formula & case & method & remark & result \\
\hline
elementary step Ta(NH$_3$)F$_3$* → Ta(NH$_2$)(HF)F$_2$* on the N termination of ε-TaN(10-11) & - & optB88-vdW//rev-vdW-DF2 & this method puts whole depositions too far uphill & energy change of the surface reaction, each species adsorbed on its own 1.25 eV \\
amorphous Si3N4 with 4.3 NH2 and 4.3 NH per nm² & reaction [C4H10N]H* + Ru(EtCp)2 → [C4H10N]Ru(EtCp)* + EtCpH (Ru(EtCp)2 = bis(ethylcyclopentadienyl)ruthenium) at a full inhibitor layer of butylamine (bound by BuNH2 → C4H11N*; 1.7 per nm²), 1.16 nm² cell & optB88-vdW//r²SCAN+rVV10 & not checked against measurements; a spectator ligand has slipped on or left its metal; its edge-sharing tetrahedra may be unusually reactive; one patch of a glass that a learned potential made; other bonds change too; the slab has a lower form & reaction energy from the separated reactants to the adsorbed products 1.59 eV \\
*(CH₃)₂NNH₂ → *CH₃N(CH₂)NH₂ + *H over Ir(111) & - & rev-vdW-DF2 & not checked against measurements & energy change of the surface reaction, each species adsorbed on its own -0.43 eV \\
CHCCH* dissociation to CHC* + CH* on Si-precovered NiSi(111) (Ni/Si termination, 10.4 Si adatoms nm⁻²) & in-plane cell area 1.16 nm² & optB88-vdW//rev-vdW-DF2 & not checked against measurements; the surface itself rearranges & energy change of the surface reaction, each species adsorbed on its own -0.07 eV \\
hydrogenated a-SiC containing 42 atom % H (Si$_{40}$C$_{44}$H$_{60}$ supercell) & reaction Si-CH3 + NH3 → Si-NH2 + CH4 of one molecule with one Si-CH3 bond, single typical site, bond length 1.88 Å, first shell of target Si: 4 C, of leaving C: 3 H and 1 Si, angles to the bond at C: 106°, 108°, 120° & r²SCAN+rVV10 & this method missed its lab check on reaction energies; the glass is a bond-switching model & reaction energy (relative to the gas-phase molecule and pristine glass, by-product in the gas phase, negative if exothermic) -0.75 eV \\
reaction CH$_3$CO* → CH$_3$* + CO* on Ni-terminated δ-Ni$_2$Si(100) (axes b < a < c) & - & RPBE//rev-vdW-DF2 & not checked against measurements & energy change of the surface reaction, each species adsorbed on its own -0.51 eV \\
H-capped silicon (100)-(2×1) surface, one H on each atom of the dimers & reaction Si-H* + B2H6 → Si-B2H5* + H2, A = 1.18 nm² per cell & HSE06-D3(BJ)//r²SCAN+rVV10 & not checked against measurements; other bonds change too & reaction energy to the fully separated products, referenced to the separated reactants -0.09 eV \\
bare Cu(111) surface & reaction [C2H5O]* + Hf(MeCp)2Me(OMe) → Me* + [C2H5O]Hf(MeCp)2(OMe) (Hf(MeCp)2Me(OMe) = methoxo(methyl)bis(methylcyclopentadienyl)hafnium) at a full inhibitor layer of ethanol (bound by EtOH → C2H5O* + ½ H2; 4.7 per nm²), A = 1.48 nm² per cell & r²SCAN+rVV10 & not checked against measurements; the separated products may be too high & reaction energy to the fully separated products, referenced to the separated reactants -0.27 eV \\